Simulation summary

With TASK on r2SCAN+rVV10 geometries, we obtain for 2H-WSe2 (P63/mmc) with Br on 2.08% of the Se sites (6.7×10²⁰ cm⁻³) (bulk layered crystal, periodic array of neutral dopants, at the undoped r2SCAN+rVV10 lattice, no spin-orbit coupling) (remark: the same calculation in HSE06 missed its lab check) an optical effective mass along the c axis (undoped host, rigid bands, same electron concentration) of 0.722 mₑ and a conductivity effective mass perpendicular to c (pristine host, rigid-band model, same electron density) of 0.514 mₑ.

With r2SCAN, we obtain for Zn2SnO4 (P4122) with F on 1.56% of the O sites (7.7×10²⁰ cm⁻³) (periodic array of neutral dopants, site beside 3 Zn and 1 Sn, at the undoped r2SCAN lattice, site symmetry 1, no spin-orbit coupling) (remark: the same calculation in HSE06 missed its lab check; another form is close in energy, and other methods may prefer it) an optical effective mass along the c axis (undoped host, rigid bands, same electron concentration) of 0.403 mₑ and a conductivity effective mass perpendicular to c (pristine host, rigid-band model, same electron density) of 0.397 mₑ.

Calculations on heavily Sn-doped α-Ga₂O₃ (R-3c), [Sn] = 6.5×10²⁰ cm⁻³ (1.56% of Ga sites) (neutral dopants in a periodic supercell, undoped r2SCAN lattice parameters, without SOC) with r2SCAN (remark: the same calculation in HSE06 missed its lab check) yield an optical effective mass along the c axis (undoped host, rigid bands, same electron concentration) of 0.385 mₑ and a conductivity effective mass perpendicular to c (pristine host, rigid-band model, same electron density) of 0.368 mₑ.

With LAK on r2SCAN geometries, we obtain for heavily H-doped α-Ga₂O₃ (R-3c), [H] = 6.5×10²⁰ cm⁻³ (1.04% of O sites) (neutral dopants in a periodic supercell, undoped r2SCAN lattice parameters, without SOC) (remark: the same calculation in HSE06 missed its lab check) an optical effective mass along the c axis (undoped host, rigid bands, same electron concentration) of 0.389 mₑ and a conductivity effective mass perpendicular to c (pristine host, rigid-band model, same electron density) of 0.371 mₑ.